crystal & symmetry & method & net spin moment [μB per atom] \\
\hline
SrCo$_{2}$(AsO$_{4}$)$_{2}$ & P$\bar{1}$ & r²SCAN+U & 0.00 \\
NaCu$_{6}$ScO$_{8}$ & Pm$\bar{3}$ & r²SCAN+U & 0.00 \\
Sc$_{2}$TiN$_{3}$ & I4/mmm & r²SCAN+rVV10 & 0.00 \\
Ti$_{2}$VO$_{5}$ & C2/c & HSE06 & 0.00 \\
In$_{2}$TiO$_{5}$ (indium titanate) & Pnma & HSE06 & 0.00 \\
Zr$_{4}$NbC$_{5}$ & R$\bar{3}$m & r2SCAN & 0.00 \\
BaCN2 & R-3c & r2SCAN & 0.00 \\
TlICl$_{4}$ & Fddd & r2SCAN & 0.00 \\